lanthanum nickel germanide LaNiGe2 [Cmcm, orthorhombic]
functional: DFT-r2SCAN
CIELAB lightness L*: 74
a*: -1
CIE 1976 b* coordinate: 4
C*: 4

MoGeAs [C2/m, monoclinic]
functional: DFT-r2SCAN
CIELAB lightness L*: 74
a*: 0.00
CIE 1976 b* coordinate: -2
C*: 2

MnFeN2 [R3m]
functional: DFT-r2SCAN
CIELAB lightness L*: 73
a*: 3
CIE 1976 b* coordinate: 1
C*: 4

Sr-Ru-Sn compound SrRuSn2 [P21/m, monoclinic]
functional: DFT-r2SCAN
CIELAB lightness L*: 75
a*: -3
CIE 1976 b* coordinate: 7
C*: 8

scandium aluminum silicide ScAlSi2 [I-4m2, tetragonal]
functional: DFT-r2SCAN
CIELAB lightness L*: 83
a*: 2
CIE 1976 b* coordinate: -3
C*: 4

Sc-Mn-Rh compound ScMnRh2 [P4/mmm, tetragonal]
functional: DFT-r2SCAN
CIELAB lightness L*: 75
a*: 3
CIE 1976 b* coordinate: 4
C*: 5

hafnium nickel silicide Hf4Ni4Si7 [I4/mmm, tetragonal]
functional: DFT-r2SCAN
CIELAB lightness L*: 74
a*: 3
CIE 1976 b* coordinate: -1
C*: 3

La-Mg-Ga compound LaMg5Ga3 [Cmcm, orthorhombic]
functional: DFT-r2SCAN
CIELAB lightness L*: 83
a*: 0.00
CIE 1976 b* coordinate: -1
C*: 1

Sc-V-Ru compound ScVRu2 [P4/mmm, tetragonal]
functional: DFT-r2SCAN
CIELAB lightness L*: 85
a*: -2
CIE 1976 b* coordinate: 3
C*: 3

TiPd2CuAu [P21/m]
functional: DFT-r2SCAN
CIELAB lightness L*: 80
a*: 3
CIE 1976 b* coordinate: -3
C*: 5

Ba-Sr-Pd compound BaSrPd [P3m1, trigonal]
functional: r²SCAN+rVV10
CIELAB lightness L*: 73
a*: 0.00
CIE 1976 b* coordinate: 3
C*: 3

Y-Pt-In compound YPt4In [F-43m, cubic]
functional: DFT-r2SCAN
CIELAB lightness L*: 82
a*: -6
CIE 1976 b* coordinate: 2
C*: 6

magnesium rhodium boride MgRh3B [Pm-3m, cubic]
functional: DFT-r2SCAN
CIELAB lightness L*: 83
a*: -3
CIE 1976 b* coordinate: 2
C*: 4

V-Rh-Ga compound V2RhGa [I4/mmm, tetragonal]
functional: DFT-r2SCAN
CIELAB lightness L*: 82
a*: 0.00
CIE 1976 b* coordinate: 1
C*: 1

strontium copper rhodium oxide Sr2CuRhO6 [I4/m, tetragonal]
functional: DFT-r2SCAN
CIELAB lightness L*: 67
a*: 2
CIE 1976 b* coordinate: 34
C*: 35

uranium nickel antimonide UNiSb2 [P4/nmm, tetragonal]
functional: DFT-r2SCAN
CIELAB lightness L*: 74
a*: 6
CIE 1976 b* coordinate: 0.00
C*: 6

Tb2RuGe2 [C2/m]
functional: DFT-r2SCAN
CIELAB lightness L*: 72
a*: 3
CIE 1976 b* coordinate: -1
C*: 3

Ca-Rh-Zn compound CaRh3Zn2 [P6/mmm, hexagonal]
functional: DFT-r2SCAN
CIELAB lightness L*: 86
a*: -1
CIE 1976 b* coordinate: 7
C*: 7

Mg-Rh-Au compound MgRhAu [Cm, monoclinic]
functional: DFT-r2SCAN
CIELAB lightness L*: 78
a*: 1
CIE 1976 b* coordinate: 1
C*: 2

MnAgOTe [P4/nmm, tetragonal]
functional: DFT-r2SCAN
CIELAB lightness L*: 51
a*: -1
CIE 1976 b* coordinate: -16
C*: 16

LaYZnGa [F-43m]
functional: DFT-r2SCAN
CIELAB lightness L*: 80
a*: 1
CIE 1976 b* coordinate: -4
C*: 4

BaSn3 [R-3m]
functional: DFT-r2SCAN
CIELAB lightness L*: 83
a*: -1
CIE 1976 b* coordinate: -1
C*: 2

La-Ni-Zn compound LaNi2Zn [R-3m, rhombohedral]
functional: DFT-r2SCAN
CIELAB lightness L*: 81
a*: -3
CIE 1976 b* coordinate: 6
C*: 7

Ti-Mo-Cr compound TiMo2Cr [F-43m, cubic]
functional: DFT-r2SCAN
CIELAB lightness L*: 82
a*: 0.00
CIE 1976 b* coordinate: 3
C*: 3